First-principles data

HSE06 (partly with r2SCAN force constants) + T-matrix and Boltzmann transport run on ZnInGaO4 (indium gallium zinc oxide) (space group R3m, No. 160), sodium substitutional on zinc (NaZn), ordered model, charge -1, no free-carrier scattering, 1e20 defects/cm³ (remark: the same calculation in r2SCAN missed its lab check on dopants that give free carriers; the defect's scattering is probably a little low; the change in the bonds probably reaches beyond the atoms calculated; the real, disordered material conducts heat much less well) finished: mean phonon scattering rate at 0.5 THz due solely to defect-induced IFC changes = 0.013 ns⁻¹, mean phonon scattering rate at 1 THz due solely to defect-induced IFC changes = 0.22 ns⁻¹, mean phonon scattering rate at 1.5 THz due solely to defect-induced IFC changes = 1.9 ns⁻¹
r2SCAN+rVV10 run on (Y, W) co-doped monoclinic Hf0.5Zr0.5O2 (P21/c) with 6.25% Y and 3.12% W on the cation sites, stress-free, one quasi-random Zr15Hf14Y2WO64 cell (remark: not checked against measurements) finished: arithmetic mean of the Voigt and Reuss bulk moduli = 169 GPa, polycrystalline shear modulus in the Hill approximation = 94 GPa